First-principles data

Rb2CuVO4(120) slab (space group Pmn21)
functional: r2SCAN meta-GGA
remark: perhaps lowered by a distortion
γ_surf: 0.16 J m⁻²

HgTl3 (space group Pm-3m)
functional: r2SCAN meta-GGA
ΔEf: 0.02 eV atom⁻¹

Ca3CdO4 (space group I4/mmm), temperature: 300
functional: Boltzmann equation in r2SCAN
average κL (r2SCAN, 300 K): 12.7 W/m·K
lattice contribution to the thermal conductivity along the least conducting axis at 300 K, calculated by solving the BTE with the r²SCAN functional: 12.48 W/m·K
ratio of maximum to minimum directional lattice thermal conductivity at 300 K from the Boltzmann transport equation with the r2SCAN functional: 1.03
⟨Γ/ω⟩ (phonon BTE, r2SCAN, 300 K): 2.30 %
r2SCAN BTE coherent share of κ_lat at 300 K: 3.00 %

BiSbC3H6Te2Cl2 (space group Pm)
functional: rev-vdW-DF2
ΔEf: -0.31 eV atom⁻¹

Zr3Sn5O16 (space group Cmmm)
functional: r2SCAN meta-GGA
magnetic moment: 0.00 μB per atom

Mg3Ga8Se9S6 (space group P1)
functional: r2SCAN meta-GGA
ΔEf: -0.93 eV atom⁻¹

ZnMnSe2 (space group P-4m2)
functional: HSE06 hybrid DFT
ΔEf: -0.96 eV atom⁻¹

Po5Te4I (space group C2/m)
functional: r2SCAN+rVV10
volume per atom: 36.2 Å^3/atom

HfTaB2N (space group R3m), spin-orbit: if heavy
functional: Ziman's formula (on r2SCAN's electron-phonon coupling, with PBEsol's spin-orbit correction)
relative increase in electron-phonon resistivity with temperature at 300 K in r²SCAN (spin-orbit correction included, if any): 0.424 % per K

CaZnSi7P2 (space group P21/m)
functional: HSE06 hybrid DFT
ΔEf: -0.27 eV atom⁻¹

OsIr2Al2Ge5 (space group I4/mmm)
functional: r2SCAN, from the optical spectrum
plasma frequency ωp of the free electrons: 3.00 eV

HfRu2Ir2Ga3 (space group P-4m2)
functional: r2SCAN+rVV10, with independent particles
optical constant k of the film at 193 nm: 2.30
index of refraction of the film at 193 nm: 2.35
thickness needed to block 193 nm light to OD 3: 45 nm

TlTaO3 (space group P41212)
functional: r2SCAN meta-GGA
ΔEf: -2.48 eV atom⁻¹

Pd3In2S2 (space group R-3m)
functional: r2SCAN meta-GGA
shear modulus: 26 GPa
E: 70 GPa

Sr2YIrO6(11-1) slab (space group P21/c)
functional: r2SCAN meta-GGA
remark: perhaps lowered by a distortion
γ_surf: 1.32 J m⁻²

CaAgVO4 (space group Pnma)
functional: r2SCAN meta-GGA
shear modulus: 33 GPa
E: 84 GPa

CaScTa2O3N3 (space group R3)
functional: HSE06 hybrid DFT
computed smallest direct gap: 3.77 eV
bandgap calculated with spin–orbit coupling (SOC): 3.58 eV
mass density: 7.40 g/cc
formation energy with respect to competing phases: 81 meV atom⁻¹

Bi9Te (space group C2/m), no spin
functional: r2SCAN+rVV10
computed E_gap: 0.00 eV

zircon-type LuVO4 (space group I41/amd), temperature: 300
functional: Boltzmann equation in r2SCAN
average lattice thermal conductivity at 300 K from the Boltzmann transport equation with r2SCAN: 6.81 W/m·K
minimum over directions of the r2SCAN lattice thermal conductivity (LTC) at 300 K: 6.50 W/m·K
ratio of maximum to minimum directional lattice thermal conductivity at 300 K from the Boltzmann transport equation with the r2SCAN functional: 1.16
⟨Γ/ω⟩ (phonon BTE, r2SCAN, 300 K): 2.27 %
r2SCAN BTE coherent share of κ_lat at 300 K: 5.05 %
experiment: thermal conductivity = 7.5 W/(m K) (single crystal, along a, undoped, approximate literature average)

AlGeSi3Te (space group R-3m)
functional: HSE06 hybrid DFT
electron complexity factor (HSE06): 9.7
HSE06 conduction-band effective mass in the light-mass direction: 0.29 mₑ
effective mass m* of electrons along the axis of largest mass from the HSE06 hybrid functional: 2.51 mₑ
smallest HSE06-calculated vertical energy difference between the electron band and the next band near the CB edge: 0.04 eV
assured Fermi surface complexity factor for electrons from HSE06: 9.7
assured HSE06 electron DOS effective mass: 1.86 mₑ

Si3C2S2 (space group P-4m2)
functional: r2SCAN+D4
volume per atom: 14.5 Å^3/atom

Mo2Re (space group P-3m1)
functional: r2SCAN+rVV10
shear modulus: 143 GPa
E: 373 GPa

SnO2 (space group C2/m), temperature: 300
functional: Boltzmann equation in PET-MAD, on a structure that the potential relaxed and DFT didn't
average phonon thermal conductivity at 300 K from Boltzmann transport with an ML potential: 25.05 W/m·K
κph at 300 K along the most thermally conductive direction, from the BTE using a machine learning potential (MLP): 41.51 W/m·K
phonon thermal conductivity κph in the direction where it is lowest, from the Boltzmann equation with an ML potential at 300 K: 14.64 W/m·K
highest-to-lowest directional ratio of lattice thermal conductivity κl at 300 K obtained by solving the BTE with a machine learning potential (MLP): 2.84
average isotopically pure lattice thermal conductivity at 300 K (BTE, machine-learning potential): 26.25 W/m·K
phonon ⟨Γ/ω⟩ at 300 K (MLIP, BTE): 0.70 %
experiment: SnO2 (P42/mnm): thermal conductivity = 0.29 W/(cm K)

CuIn2AlO5 (space group P-6m2)
functional: r2SCAN meta-GGA
low-frequency dielectric constant: 8.8